tetragonal FeAl₂O₄ (space group I4₁/amd, #141), neutral missing aluminum atom (VAl)
functional: r²SCAN
total magnetic moment change ΔM upon vacancy formation: 0.00 μ_B

orthorhombic Hg₂CdTe₂Se (space group Cmc2₁, #36), neutral missing selenium atom (VSe)
functional: r2SCAN+rVV10
total magnetic moment change ΔM upon vacancy formation: 0.00 μ_B

orthorhombic Ce₃B₂N₄ (space group Immm, #71), neutral missing nitrogen atom (VN)
functional: r²SCAN
total magnetic moment change ΔM upon vacancy formation: 0.43 μ_B

orthorhombic ZnIn₂SnO₆ (space group Ibca, #73), neutral missing zinc atom (VZn)
functional: r²SCAN
total magnetic moment change ΔM upon vacancy formation: 0.00 μ_B

cubic PrPd₃O₄ (space group Pm3̄n, #223), neutral missing oxygen atom (VO)
functional: r²SCAN
remark: 4f moments left out
total magnetic moment change ΔM upon vacancy formation: 0.00 μ_B

cubic Mg₆HfS₈ (space group Fm3̄m, #225), neutral missing magnesium atom (VMg)
functional: r²SCAN
total magnetic moment change ΔM upon vacancy formation: 0.00 μ_B

scheelite-type NaTcO₄, neutral missing oxygen atom (VO)
functional: r²SCAN
total magnetic moment change ΔM upon vacancy formation: 0.00 μ_B

tetragonal Ga₄GeSb₂Te (space group I4̄, #82), neutral missing gallium atom (VGa)
functional: r2SCAN+rVV10
total magnetic moment change ΔM upon vacancy formation: 0.00 μ_B